Computed values

When decohesion at a (0001) layer of beryllium atoms substituting for cobalt in Co (cobalt) in P6₃/mmc, hexagonal (4.78 Be per nm² or 1 per 4 primitive cells of the plane, neutral cell, cut between atomic planes 1.98 Å apart, with Be on the relaxed surface after cleaving) is calculated with DFT-PBEsol, the work function (of the face with Be) is 4.96 eV.

When the gas-phase reaction Al(CH3CH(CH2)CH3)2(hfac) → Al(CF2C(O)CHC(CF3)O)(CH3CH(CH2)CH3) + CH3CH(CH2F)CH3 (hfac: hexafluoroacetylacetonate) is calculated with optB88-vdW//PBE0-D3(BJ) (remark: not checked against measurements), the reaction enthalpy at 298 K is 100.7 kJ/mol.

We ran r2SCAN+rVV10 on H2 adsorbed on bare NiAl(110) (0.92 nm² cell) (remark: not checked against measurements) and found that its molecular adsorption energy (negative if bound) is -0.08 eV.

We ran r2SCAN-D4/SMD//B3LYP-D4 on Ga–As bond cleavage in Ga(OH)₂(H₂O)-AsH₂ (a cluster model of GaAs) by HF in aqueous solution (3 further explicit waters, etchant at 1 mol/L, a path on which the metal first binds the new group) (remark: this method missed its lab check; includes the metal's uptake of water; the metal may hold too few waters) and found that its Gibbs energy of the product complex relative to the separated reactants (25 °C) is -17.1 kJ/mol.

When the gas-phase dissociative electron attachment e⁻ + VCl2 → VCl⁻ + Cl is calculated with CCSD(T)//ωB97X-D3(BJ) (remark: not checked against measurements), the thermochemical threshold energy at 0 K is 3.69 eV.

We ran r2SCAN on HSE06 geometries on carbon at the oxygen position in B1 magnesium oxide (charge -1, spin 1/2, about D3d symmetry, nucleus: C with 6 Mg at 2.11 Å, part of the defect and with the most spin) (remark: in a test radical the isotropic part was over 25% off the all-electron value) and found that its isotropic ¹³C hyperfine coupling a is 63.0 MHz and its axial ¹³C hyperfine coupling b (A∥ = a + 2b) is 62.4 MHz.

When the reaction 2 NH* → NH2* + N* on Hf/N-terminated HfN(100) is calculated with RPBE//rev-vdW-DF2 (remark: not checked against measurements; the program warned about an electronic state), the reaction energy (each species adsorbed separately) is 0.72 eV.

When a vacancy of Ge next to a vacancy of Ge in diamond-cubic Ge in Fd-3m (at the measured lattice, charge -2, spin 1, about C2h symmetry, nucleus: Ge with 4 Ge at 2.45 to 2.46 Å, 6.71 Å from the atom with the most spin, mean of 2 alike) is calculated with DD-PBE0 on HSE06 geometries (remark: the ground state is unsure; probably depends on the cell's size; the isotropic part lacks core polarization), the isotropic ⁷³Ge hyperfine coupling a is -5.21 MHz and the axial ⁷³Ge hyperfine coupling b (A∥ = a + 2b) is -0.24 MHz.